{"formula": "Sc2Ir3Si", "sg": "R-3m", "xc": "r2SCAN meta-GGA", "free-carrier plasma frequency [eV]": 4.08, "square root of the mean-square Fermi velocity [×10⁵ m/s]": 4.25, "product of electrical resistivity ρ and carrier mean free path λ [×10⁻¹⁶ Ω m²]": 13.4, "lowest plasma frequency ωp [eV]": 3.44, "Drude plasma energy (maximum over directions) [eV]": 5.12, "ρλ product along the best axis [×10⁻¹⁶ Ω m²]": 8.76}
{"formula": "Ba2Ga2Ge2P", "sg": "C2/m", "xc": "r2SCAN meta-GGA", "magnitude of CQ(Ga) [MHz]": 18.2, "highest nuclear quadrupole resonance frequency of gallium [MHz]": 10.2, "zz component of the Ge electric-field-gradient tensor in its principal axis system [×10²¹ V/m²]": -6.99, "EFG asymmetry parameter η at the Ge site": 0.01, "magnitude of CQ(Ge) [MHz]": 33.2, "highest nuclear quadrupole resonance frequency of germanium [MHz]": 5.52}
{"formula": "C14H16O8S", "sg": "P21", "xc": "r2SCAN+rVV10", "VB1–VB2 splitting [eV]": 0.02}
{"formula": "VCrGa", "sg": "C2/m", "xc": "r2SCAN meta-GGA", "net spin moment [μ_B/atom]": 0.0}
{"formula": "Y4SnBi2", "sg": "I-42d", "xc": "r2SCAN+rVV10", "magnetisation μ0M [T]": 0.11, "spin polarization of the density of states at the Fermi level [%]": 96}
{"formula": "K2FeCr2O8·2H2O", "sg": "P-1", "xc": "r2SCAN+U", "energy above the hull (EAH) [meV atom⁻¹]": 22, "density [g/cm^3]": 2.85}
{"formula": "C22H12Br4FeO2S16", "sg": "P1", "xc": "HSE06 hybrid DFT", "calculated energy band gap [eV]": 0.0}
{"formula": "YGeSb", "sg": "Cmcm", "xc": "r2SCAN meta-GGA", "L*": 76, "a*": 1, "CIE b*": 0.00, "C*": 1}